{"compound": "EuHfO₃", "space_group": "Pm3̄m, No. 221", "method": "r²SCAN", "ρ_calc [g cm⁻³]": 9.03, "ΔE vs. competing phases [meV atom⁻¹]": 60, "cohesive energy per atom [eV/atom]": 6.97}